When the gas-phase oxidative addition RhH(CO)3 + H2S → RhH2(SH)(CO)3 is calculated with transition-state theory with Eckart tunneling on PBE0-D3(BJ)//ωB97X-D3(BJ) (remark: the same calculation in ωB97M-V missed its lab check on rates; may be far slower at low pressure), the log10 of the high-pressure-limit rate constant (cm³ molecule⁻¹ s⁻¹) at 100 °C is -18.0, the log10 of the high-pressure-limit rate constant (cm³ molecule⁻¹ s⁻¹) at 200 °C is -17.1, the log10 of the high-pressure-limit rate constant (cm³ molecule⁻¹ s⁻¹) at 300 °C is -16.4 and the log10 of the high-pressure-limit rate constant (cm³ molecule⁻¹ s⁻¹) at 400 °C is -15.9.
When the gas-phase reaction Mo(N(CH3)2)4 + C6H5OH → Mo(OC6H5)(N(CH3)2)3 + HN(CH3)2 (second reactant: a molecular model of a phenolic hydroxyl; surface modeled: an oxidised carbon mask, or a resist) is calculated with transition-state theory with Eckart tunneling on ωB97M-V//ωB97X-D3(BJ) (remark: not checked against measurements; overstated, as the saddle lies below the reactants), the log10 of the high-pressure-limit rate constant (cm³ molecule⁻¹ s⁻¹) at 100 °C is -14.1, the log10 of the high-pressure-limit rate constant (cm³ molecule⁻¹ s⁻¹) at 200 °C is -14.4, the log10 of the high-pressure-limit rate constant (cm³ molecule⁻¹ s⁻¹) at 300 °C is -14.6 and the log10 of the high-pressure-limit rate constant (cm³ molecule⁻¹ s⁻¹) at 400 °C is -14.8.
We ran transition-state theory with Eckart tunneling on PW6B95-D3(BJ)//ωB97X-D3(BJ) on the gas-phase ligand exchange Ni(acac)2 + SiH3N(CH3)2 → Ni(N(CH3)2)(acac) + SiH3OC(CH3)(CHC(CH3)(O)) (acac: acetylacetonate) (remark: not checked against measurements; a ground state's spin is unsure; a far lower saddle may exist) and found that its log10 of the high-pressure-limit rate constant (cm³ molecule⁻¹ s⁻¹) at 100 °C is -25.1, its log10 of the high-pressure-limit rate constant (cm³ molecule⁻¹ s⁻¹) at 200 °C is -22.8, its log10 of the high-pressure-limit rate constant (cm³ molecule⁻¹ s⁻¹) at 300 °C is -21.8 and its log10 of the high-pressure-limit rate constant (cm³ molecule⁻¹ s⁻¹) at 400 °C is -21.1.
We ran transition-state theory with Eckart tunneling on CCSD(T)//ωB97X-D3(BJ) on the reaction of HfH(CH3O)3 with H2 to form HfH2(CH3O)2 and CH3OH in the gas phase (remark: the same calculation in ωB97M-V missed its lab check on rates; its basis overbinds saddles with such heavy atoms, so the barrier is probably too low) and found that its log10 of the high-pressure-limit rate constant (cm³ molecule⁻¹ s⁻¹) at 100 °C is -32.1, its log10 of the high-pressure-limit rate constant (cm³ molecule⁻¹ s⁻¹) at 200 °C is -27.3, its log10 of the high-pressure-limit rate constant (cm³ molecule⁻¹ s⁻¹) at 300 °C is -24.5 and its log10 of the high-pressure-limit rate constant (cm³ molecule⁻¹ s⁻¹) at 400 °C is -22.5.
We ran transition-state theory with Eckart tunneling on CCSD(T)//ωB97X-D3(BJ) on Ti(CH3)Cl3 + AlH(CH3)2 → TiHCl3 + Al(CH3)3 (gas-phase ligand exchange) (remark: not checked against measurements; overstated, as the saddle lies below the reactants; its basis overbinds saddles with such heavy atoms, so the barrier is probably too low) and found that its log10 of the high-pressure-limit rate constant (cm³ molecule⁻¹ s⁻¹) at 100 °C is -15.0, its log10 of the high-pressure-limit rate constant (cm³ molecule⁻¹ s⁻¹) at 200 °C is -15.1, its log10 of the high-pressure-limit rate constant (cm³ molecule⁻¹ s⁻¹) at 300 °C is -15.1 and its log10 of the high-pressure-limit rate constant (cm³ molecule⁻¹ s⁻¹) at 400 °C is -15.2.
We ran transition-state theory with Eckart tunneling on r2SCAN-D4//ωB97X-D3(BJ) on the reaction of SiH3N(CH3)2 with PH3 to form CH3N(CH3)SiH2PH2 and H2 in the gas phase (remark: the same calculation in ωB97M-V missed its lab check on rates) and found that its log10 of the high-pressure-limit rate constant (cm³ molecule⁻¹ s⁻¹) at 100 °C is -39.9, its log10 of the high-pressure-limit rate constant (cm³ molecule⁻¹ s⁻¹) at 200 °C is -34.6, its log10 of the high-pressure-limit rate constant (cm³ molecule⁻¹ s⁻¹) at 300 °C is -31.1 and its log10 of the high-pressure-limit rate constant (cm³ molecule⁻¹ s⁻¹) at 400 °C is -28.5.
When the reaction of Ta(OH)I4 with H2O to form Ta(OH)2I3 and HI in the gas phase is calculated with transition-state theory with Eckart tunneling on PBE0-D3(BJ)//ωB97X-D3(BJ) (remark: the same calculation in ωB97M-V missed its lab check on rates), the log10 of the high-pressure-limit rate constant (cm³ molecule⁻¹ s⁻¹) at 100 °C is -14.9, the log10 of the high-pressure-limit rate constant (cm³ molecule⁻¹ s⁻¹) at 200 °C is -14.7, the log10 of the high-pressure-limit rate constant (cm³ molecule⁻¹ s⁻¹) at 300 °C is -14.5 and the log10 of the high-pressure-limit rate constant (cm³ molecule⁻¹ s⁻¹) at 400 °C is -14.4.
We ran transition-state theory with Eckart tunneling on PBE0-D3(BJ)//ωB97X-D3(BJ) on the gas-phase ligand exchange HfCl4 + SiF4 → HfCl3F + SiClF3 (remark: not checked against measurements; part of the path wasn't followed, so the barrier may be higher) and found that its log10 of the high-pressure-limit rate constant (cm³ molecule⁻¹ s⁻¹) at 100 °C is -23.6, its log10 of the high-pressure-limit rate constant (cm³ molecule⁻¹ s⁻¹) at 200 °C is -21.5, its log10 of the high-pressure-limit rate constant (cm³ molecule⁻¹ s⁻¹) at 300 °C is -20.2 and its log10 of the high-pressure-limit rate constant (cm³ molecule⁻¹ s⁻¹) at 400 °C is -19.2.
When the gas-phase protolysis B(CH3)2(OCH3) + CH3OH → B(CH3)(OCH3)2 + CH4 is calculated with transition-state theory with Eckart tunneling on ωB97M-V//ωB97X-D3(BJ) (remark: this method missed its lab check on rates), the log10 of the high-pressure-limit rate constant (cm³ molecule⁻¹ s⁻¹) at 100 °C is -31.0, the log10 of the high-pressure-limit rate constant (cm³ molecule⁻¹ s⁻¹) at 200 °C is -27.7, the log10 of the high-pressure-limit rate constant (cm³ molecule⁻¹ s⁻¹) at 300 °C is -25.5 and the log10 of the high-pressure-limit rate constant (cm³ molecule⁻¹ s⁻¹) at 400 °C is -23.8.
When the gas-phase protolysis Ta((CH3)3CN)(N(CH3)2)3 + H2O2 → Ta((CH3)3CN)(N(CH3)2)2(OOH) + HN(CH3)2 is calculated with transition-state theory with Eckart tunneling on ωB97M-V//ωB97X-D3(BJ) (remark: this method missed its lab check on rates; part of the path wasn't followed, so the barrier may be higher; overstated, as the saddle lies below the reactants), the log10 of the high-pressure-limit rate constant (cm³ molecule⁻¹ s⁻¹) at 100 °C is -10.7, the log10 of the high-pressure-limit rate constant (cm³ molecule⁻¹ s⁻¹) at 200 °C is -11.6, the log10 of the high-pressure-limit rate constant (cm³ molecule⁻¹ s⁻¹) at 300 °C is -12.2 and the log10 of the high-pressure-limit rate constant (cm³ molecule⁻¹ s⁻¹) at 400 °C is -12.6.
When the gas-phase abstraction Ir(Me-amd)(CO)2 + Cl → Ir(CH3NC(CH3)NCH2)(CO)2 + HCl (Me-amd: N,N'-dimethylacetamidinate) is calculated with transition-state theory with Eckart tunneling on ωB97M-V//ωB97X-D3(BJ) (remark: not checked against measurements; in ωB97M-V at 300 °C it's limited by collisions, so only an upper bound; overstated, as the saddle lies below the reactants; the pair may be trapped as a complex), the log10 of the high-pressure-limit rate constant (cm³ molecule⁻¹ s⁻¹) at 100 °C is -9.4, the log10 of the high-pressure-limit rate constant (cm³ molecule⁻¹ s⁻¹) at 200 °C is -9.4, the log10 of the high-pressure-limit rate constant (cm³ molecule⁻¹ s⁻¹) at 300 °C is -9.5 and the log10 of the high-pressure-limit rate constant (cm³ molecule⁻¹ s⁻¹) at 400 °C is -9.7.
When the reaction of PtF6 with HBr to form PtBrF5 and HF in the gas phase is calculated with transition-state theory with Eckart tunneling on CCSD(T)//ωB97X-D3(BJ) (remark: the same calculation in ωB97M-V missed its lab check on rates; in ωB97M-V at 300 °C it's limited by collisions, so only an upper bound; overstated, as the saddle lies below the reactants; strong spin-orbit coupling is left out; its basis overbinds saddles with such heavy atoms, so the barrier is probably too low), the log10 of the high-pressure-limit rate constant (cm³ molecule⁻¹ s⁻¹) at 100 °C is -9.6, the log10 of the high-pressure-limit rate constant (cm³ molecule⁻¹ s⁻¹) at 200 °C is -9.5, the log10 of the high-pressure-limit rate constant (cm³ molecule⁻¹ s⁻¹) at 300 °C is -9.5 and the log10 of the high-pressure-limit rate constant (cm³ molecule⁻¹ s⁻¹) at 400 °C is -9.4.
When the gas-phase ligand exchange PtH(CH3)2Cp + BH3 → PtH2(CH3)Cp + BH2CH3 is calculated with transition-state theory with Eckart tunneling on ωB97M-V//ωB97X-D3(BJ) (remark: not checked against measurements; a lower saddle may exist), the log10 of the high-pressure-limit rate constant (cm³ molecule⁻¹ s⁻¹) at 100 °C is -23.7, the log10 of the high-pressure-limit rate constant (cm³ molecule⁻¹ s⁻¹) at 200 °C is -21.6, the log10 of the high-pressure-limit rate constant (cm³ molecule⁻¹ s⁻¹) at 300 °C is -20.2 and the log10 of the high-pressure-limit rate constant (cm³ molecule⁻¹ s⁻¹) at 400 °C is -19.2.
We ran transition-state theory with Eckart tunneling on PBE0-D3(BJ)//ωB97X-D3(BJ) on the gas-phase protolysis Rh(C2H4)2(acac) + PH3 → Rh(C2H4)2(PH2) + Hacac (Hacac: acetylacetone (enol), acac: acetylacetonate) (remark: the same calculation in ωB97M-V missed its lab check on rates) and found that its log10 of the high-pressure-limit rate constant (cm³ molecule⁻¹ s⁻¹) at 100 °C is -21.5, its log10 of the high-pressure-limit rate constant (cm³ molecule⁻¹ s⁻¹) at 200 °C is -19.7, its log10 of the high-pressure-limit rate constant (cm³ molecule⁻¹ s⁻¹) at 300 °C is -18.5 and its log10 of the high-pressure-limit rate constant (cm³ molecule⁻¹ s⁻¹) at 400 °C is -17.6.
We ran transition-state theory with Eckart tunneling on PBE0-D3(BJ)//ωB97X-D3(BJ) on the gas-phase abstraction Rh(MeCp)(chd) + H → Rh(cyclo[CH2CHCHCHCHCH])(MeCp) + H2 (chd: 1,3-cyclohexadiene) (remark: not checked against measurements) and found that its log10 of the high-pressure-limit rate constant (cm³ molecule⁻¹ s⁻¹) at 100 °C is -10.8, its log10 of the high-pressure-limit rate constant (cm³ molecule⁻¹ s⁻¹) at 200 °C is -10.8, its log10 of the high-pressure-limit rate constant (cm³ molecule⁻¹ s⁻¹) at 300 °C is -10.7 and its log10 of the high-pressure-limit rate constant (cm³ molecule⁻¹ s⁻¹) at 400 °C is -10.7.
We ran transition-state theory with Eckart tunneling on PBE0-D3(BJ)//ωB97X-D3(BJ) on the gas-phase reaction Ru(cyclo[CHCHCHCHN])(EtCp) + Si(CH3)(OSiH3)3 → Ru(cyclo[CHCHCHCHN])(CH3) + Si(OSiH3)3(cyclo[C(CH2CH3)CHCHCHCH]) (second reactant: a molecular model of a methyl; surface modeled: a low-k organosilicate) (remark: not checked against measurements) and found that its log10 of the high-pressure-limit rate constant (cm³ molecule⁻¹ s⁻¹) at 100 °C is -60.0, its log10 of the high-pressure-limit rate constant (cm³ molecule⁻¹ s⁻¹) at 200 °C is -50.9, its log10 of the high-pressure-limit rate constant (cm³ molecule⁻¹ s⁻¹) at 300 °C is -45.0 and its log10 of the high-pressure-limit rate constant (cm³ molecule⁻¹ s⁻¹) at 400 °C is -40.8.
We ran transition-state theory with Eckart tunneling on ωB97M-V//ωB97X-D3(BJ) on the gas-phase ligand exchange Ir(CH2CHCHCH2)Cp + AlCl3 → Ir(CH2CHCHCH2)Cl + AlCpCl2 (remark: not checked against measurements; in ωB97M-V at 300 °C it's limited by the products' separation, so only an upper bound; the pair may be trapped as a complex) and found that its log10 of the high-pressure-limit rate constant (cm³ molecule⁻¹ s⁻¹) at 100 °C is -30.7, its log10 of the high-pressure-limit rate constant (cm³ molecule⁻¹ s⁻¹) at 200 °C is -25.8, its log10 of the high-pressure-limit rate constant (cm³ molecule⁻¹ s⁻¹) at 300 °C is -22.7 and its log10 of the high-pressure-limit rate constant (cm³ molecule⁻¹ s⁻¹) at 400 °C is -20.4.
We ran transition-state theory with Eckart tunneling on CCSD(T)//ωB97X-D3(BJ) on the reaction of TaBr3I2 with HI to form TaBr2I3 and HBr in the gas phase (remark: the same calculation in ωB97M-V missed its lab check on rates; its basis overbinds saddles with such heavy atoms, so the barrier is probably too low) and found that its log10 of the high-pressure-limit rate constant (cm³ molecule⁻¹ s⁻¹) at 100 °C is -16.4, its log10 of the high-pressure-limit rate constant (cm³ molecule⁻¹ s⁻¹) at 200 °C is -15.9, its log10 of the high-pressure-limit rate constant (cm³ molecule⁻¹ s⁻¹) at 300 °C is -15.5 and its log10 of the high-pressure-limit rate constant (cm³ molecule⁻¹ s⁻¹) at 400 °C is -15.2.
When the gas-phase ligand exchange AlH2(CH3) + SiH4 → AlH3 + SiH3CH3 is calculated with transition-state theory with Eckart tunneling on r2SCAN-D4//ωB97X-D3(BJ) (remark: not checked against measurements), the log10 of the high-pressure-limit rate constant (cm³ molecule⁻¹ s⁻¹) at 100 °C is -25.0, the log10 of the high-pressure-limit rate constant (cm³ molecule⁻¹ s⁻¹) at 200 °C is -22.5, the log10 of the high-pressure-limit rate constant (cm³ molecule⁻¹ s⁻¹) at 300 °C is -20.9 and the log10 of the high-pressure-limit rate constant (cm³ molecule⁻¹ s⁻¹) at 400 °C is -19.7.
We ran transition-state theory with Eckart tunneling on PW6B95-D3(BJ)//ωB97X-D3(BJ) on WBr5 + BCl3 → WBr4Cl + BBrCl2 (gas-phase ligand exchange) (remark: not checked against measurements; strong spin-orbit coupling is left out) and found that its log10 of the high-pressure-limit rate constant (cm³ molecule⁻¹ s⁻¹) at 100 °C is -17.6, its log10 of the high-pressure-limit rate constant (cm³ molecule⁻¹ s⁻¹) at 200 °C is -17.2, its log10 of the high-pressure-limit rate constant (cm³ molecule⁻¹ s⁻¹) at 300 °C is -16.9 and its log10 of the high-pressure-limit rate constant (cm³ molecule⁻¹ s⁻¹) at 400 °C is -16.7.
When the reaction of Ta(CH3)3Cl2 with CH3SH to form Ta(CH3S)(CH3)2Cl2 and CH4 in the gas phase is calculated with transition-state theory with Eckart tunneling on r2SCAN-D4//ωB97X-D3(BJ) (remark: the same calculation in ωB97M-V missed its lab check on rates), the log10 of the high-pressure-limit rate constant (cm³ molecule⁻¹ s⁻¹) at 100 °C is -22.3, the log10 of the high-pressure-limit rate constant (cm³ molecule⁻¹ s⁻¹) at 200 °C is -20.9, the log10 of the high-pressure-limit rate constant (cm³ molecule⁻¹ s⁻¹) at 300 °C is -19.8 and the log10 of the high-pressure-limit rate constant (cm³ molecule⁻¹ s⁻¹) at 400 °C is -19.1.
When the reaction of Ni(CH2CHCH2)2 with CH3CH2OH to form Ni(CH2CHCH2)(CH3CH2O) and CH3CHCH2 in the gas phase is calculated with transition-state theory with Eckart tunneling on PBE0-D3(BJ)//ωB97X-D3(BJ) (remark: the same calculation in ωB97M-V missed its lab check on rates), the log10 of the high-pressure-limit rate constant (cm³ molecule⁻¹ s⁻¹) at 100 °C is -20.5, the log10 of the high-pressure-limit rate constant (cm³ molecule⁻¹ s⁻¹) at 200 °C is -19.3, the log10 of the high-pressure-limit rate constant (cm³ molecule⁻¹ s⁻¹) at 300 °C is -18.5 and the log10 of the high-pressure-limit rate constant (cm³ molecule⁻¹ s⁻¹) at 400 °C is -17.9.
When the gas-phase reaction MoH2Cp2 + Si(OOH)(OSiH3)3 → MoH(OOSi(OSiH3)3)Cp2 + H2 (second reactant: a molecular model of a hydroperoxide; surface modeled: silica) is calculated with transition-state theory with Eckart tunneling on PBE0-D3(BJ)//ωB97X-D3(BJ) (remark: not checked against measurements; another of the model's groups binds in the highest saddle, which may lie too low), the log10 of the high-pressure-limit rate constant (cm³ molecule⁻¹ s⁻¹) at 100 °C is -35.4, the log10 of the high-pressure-limit rate constant (cm³ molecule⁻¹ s⁻¹) at 200 °C is -31.4, the log10 of the high-pressure-limit rate constant (cm³ molecule⁻¹ s⁻¹) at 300 °C is -28.8 and the log10 of the high-pressure-limit rate constant (cm³ molecule⁻¹ s⁻¹) at 400 °C is -26.9.
When the reaction of TiF4 with HBr to form TiBrF3 and HF in the gas phase is calculated with transition-state theory with Eckart tunneling on PW6B95-D3(BJ)//ωB97X-D3(BJ) (remark: the same calculation in ωB97M-V missed its lab check on rates), the log10 of the high-pressure-limit rate constant (cm³ molecule⁻¹ s⁻¹) at 100 °C is -20.4, the log10 of the high-pressure-limit rate constant (cm³ molecule⁻¹ s⁻¹) at 200 °C is -18.8, the log10 of the high-pressure-limit rate constant (cm³ molecule⁻¹ s⁻¹) at 300 °C is -17.7 and the log10 of the high-pressure-limit rate constant (cm³ molecule⁻¹ s⁻¹) at 400 °C is -16.9.